formula & space group & case & theory & remark & result & observed \\
\hline
(100)-oriented tetragonal Hf4RuRh3 surface & I4/mmm, no. 139 & d_slab = 11.3 Å & HISS & - & vacuum work function 4.38 eV & - \\
monoclinic HgP2 & Cm, no. 8 & - & r2SCAN meta-GGA & - & computed band-gap energy 0.64 eV & - \\
Hf3Rh2CuGaAl2 & Amm2 & - & DFT-LDA & doubtful: it includes the strain energy of another functional's geometry & formation enthalpy -0.72 eV atom⁻¹ & - \\
monoclinic CrAl5 & C2/c, no. 15 & manganese substituting for chromium, sublattice concentration 1/6 & MS-B86bl & doubtful: it includes the strain energy of another functional's geometry & substitution energy E_sub -0.14 eV & - \\
RbMo3S3 & P63/m & Cs substituting for Rb, 1 in 4 & r2SCAN meta-GGA & - & cell parameter a 9.190 Å; c-axis length 4.426 Å; doped-site bond distance d_avg, averaged over the 12 nearest neighbours 3.673 Å; atomic volume change ΔΩ/Ω_0 2.062 % & - \\
(001)-oriented cubic HfSeTe surface & F-43m, no. 216 & d_slab = 10.9 Å & MS-PBEl & doubtful: the gap is so narrow that the bands may be crossed or inverted & computed band-gap energy 0.13 eV & - \\
(100)-oriented orthorhombic Ga2AlSb3 surface & Cmc21, no. 36 & d_slab = 13.0 Å & r2SCAN+D3(BJ)-ATM & doubtful: it includes the strain energy of another functional's geometry & surface energy σ 0.58 J/m^2 & - \\
ZnN2O6 & Pa-3 & - & MACE-MPA-0 (machine-learned potential) & - & formation enthalpy -0.73 eV atom⁻¹ & formation enthalpy -483.7 kJ/mol (298 K) \\
(010)-oriented laurionite-type BaHOCl surface & - & d_slab = 9.5 Å & HSE06 hybrid DFT & - & computed lowest direct bandgap 5.778 eV & - \\
Zr2CoPd3Ge3 & Amm2 & - & r2SCAN meta-GGA & - & average volume per atom 16.0 Å3/atom & - \\
cubic SrYPb6 & Fm-3m, no. 225 & tin substituting for lead, sublattice concentration 1/24 & LAK & doubtful: it includes the strain energy of another functional's geometry & substitution energy E_sub 0.12 eV & - \\
rhombohedral Ir4SbAs3S4 & R3, no. 146 & - & r2SCAN meta-GGA & - & average volume per atom 17.0 Å3/atom & - \\
monoclinic CuAg3Zn2Ge2Se8 & C2, no. 5 & - & HSE06 hybrid DFT & - & computed band-gap energy 0.77 eV & - \\
tetragonal LaIrGe2Si & I4mm, no. 107 & - & GGA-PBEsol & - & B_0 120 GPa & - \\
tetragonal Pd5Ag & P4/mmm, no. 123 & neutral palladium-site vacancy (site 2 of 3), palladium-rich, 54 atoms/cell & r2SCAN+D3(BJ) & doubtful: it includes the strain energy of another functional's geometry & formation enthalpy 1.59 eV & - \\
rhombohedral NaFe2BiO6 & R3, no. 146 & neutral iron-site vacancy (site 1 of 2), calculated in a cell of 40 atoms & GGA-PBEsol & doubtful: the moment doesn't fit the electron count, so bands are partly filled on this k-mesh & density of states within about 0.4 eV of the Fermi energy 0.322 states/eV per atom; spin polarisation in the vicinity of the Fermi level -3.85 %; total spin moment per cell 21.66 μ_B; largest on-site spin moment 2.505 μ_B & - \\